Formula, System, Functional, Remark, Result
amorphous Ga-Zn-O with Ga:Zn = 5:1, "O atom (bonded to 2 Ga and 1 Zn; 3.20 Å from the defect) at an O vacancy (charge 0; the missing O was bonded to 1 Ga and 2 Zn; nearest metals Ga at 1.5 Å, Zn at 1.6 Å, Zn at 2.5 Å, Ga at 3.2 Å and Ga at 3.5 Å)", r²SCAN, such values missed their lab check; a learned potential made the glass, ¹⁷O C_Q 5.75 MHz; asymmetry parameter of the nuclear quadrupole interaction 0.74
amorphous In-Ga-O with In:Ga = 1:5, "O atom (bonded to 2 In and 2 Ga; 3.79 Å from the defect) at an O vacancy with one H 3.0 Å away (charge -1; as H on metal; the missing O was bonded to 3 Ga; the metals nearest to the vacant site are Ga at 1.4 Å, Ga at 1.7 Å, Ga at 2.2 Å, Ga at 3.5 Å and Ga at 3.5 Å)", LAK on r2SCAN geometries, "such values missed their lab check; a learned potential made the glass; metals trap two of the electrons, and in HSE06 such forms are almost never as stable as charge +1; includes a lasting rearrangement of the glass", ¹⁷O C_Q 2.76 MHz
amorphous In-Zn-O with In:Zn = 1:1, "O atom (bonded to 3 In and 1 Zn; to 3 In without the defect; 3.56 Å from the defect) at an O vacancy (charge +2; the missing O was bonded to 4 In; nearest metals In at 1.7 Å, In at 2.5 Å, In at 2.7 Å, In at 2.7 Å and Zn at 3.5 Å)", LAK on r2SCAN geometries, such values missed their lab check; a learned potential made the glass; the structure isn't a minimum in HSE06, ¹⁷O C_Q 2.21 MHz
amorphous phase of In-Ga-Zn-O with 1:4:1 cation stoichiometry, "O atom (bonded to 1 In, 1 Ga and 1 Zn; 3.72 Å from the defect) at an O vacancy holding one H (charge -1; as H on metal; the missing O was bonded to 2 Ga and 1 Zn; nearest metals Ga at 1.5 Å, Ga at 1.5 Å, Zn at 2.1 Å, Zn at 3.5 Å and Zn at 3.6 Å)", r²SCAN, "such values missed their lab check; a learned potential made the glass; metals trap two of the electrons, and in HSE06 such forms are almost never as stable as charge +1", ¹⁷O C_Q 5.82 MHz; asymmetry parameter of the nuclear quadrupole interaction 0.47